Task: estimate the r2SCAN+rVV10 on rev-vdW-DF2 geometries result for an ordered monolayer of the amine C12H27N (R-NH2 → RNH2*, R = dodecyl) on adsorbate-free θ-phase TaN(0001) with Ta as the top layer (4.48 molecules per nm², 1 per cell) (remark: not checked against measurements).
Answer: φ (uncoated substrate) 5.25 eV

Q: What does rev-vdW-DF2 give for an ordered monolayer of the phosphonic acid C18H39O3P (R-PO(OH)2 → RPO3* + H2, R = octadecyl) on pristine Ir(111) (4.49 molecules per nm², 2 per cell) (remark: not checked against measurements)?
A: The φ (uncoated substrate) is 5.79 eV.

Q: What does optB88-vdW on rev-vdW-DF2 geometries give for an ordered monolayer of the carboxylic acid C12H24O3 (R-COOH → RCOO* + ½ H2, R = 11-hydroxyundecyl) on pristine (110) face of RuAl (3.19 molecules per nm², 2 per cell) (remark: not checked against measurements; r2SCAN+rVV10's magnetism here may be an artefact; noisy by about 0.05 eV)?
A: The φ (uncoated substrate) is 4.92 eV.

Q: What does optB88-vdW on rev-vdW-DF2 geometries give for an ordered monolayer of the thiol C11H25NS (R-SH → RS* + ½ H2, R = 11-aminoundecyl) on bare Pt(111) (3.75 molecules per nm², 1 per cell) (remark: not checked against measurements; noisy by about 0.05 eV)?
A: The φ (uncoated substrate) is 5.98 eV.